Simulation summary

crystal, system, functional, remark, harmonic wavenumber [cm-1]
amorphous SiO2 slab bearing 4.1 OH per square nanometer of surface, "gain peak (mostly the symmetric C-H stretch of CH3 bonded to O) in the infrared difference spectrum (after less before, reacting groups only, field normal to the surface, 20 cm-1 line width) of the step O-H* + Si(nPr)(OMe)3 → O-Si(OMe)3* + C3H8, simulation cell of 1.5 nm²", r2SCAN+rVV10, "such values missed their lab check in r2SCAN+rVV10; one small patch, and a learned potential made the glass; the product may have lower forms", 3015